DFT results

According to HSE06, ordered Cd0.5Mg0.5S (space group Pmn21) has a theoretical band gap of 3.00 eV.
According to r²SCAN, Pb2Mg2STe2Se (space group Amm2) has a formation energy of -0.85 eV/atom.